{"compound": "LiLa2SbO6", "space_group": "P21/c", "method": "r²SCAN", "ΔE_hull [meV/atom]": 0.0, "energy of cohesion [eV/atom]": 5.77, "density ρ [g/cm³]": 6.48, "heat of formation with spin-orbit effects included [eV/atom]": -2.862}
{"compound": "Sc2Te", "space_group": "Pnma", "method": "r²SCAN", "highest phonon frequency ω_max [cm^-1]": 246, "⟨ωph⟩ [cm^-1]": 159, "Debye temperature θD from the average phonon frequency [K]": 304, "widest phononic band gap [cm^-1]": 0, "E_ZPE [meV/atom]": 29.5, "heat capacity per unit mass at constant volume and 298 K [J/(g K)]": 0.326}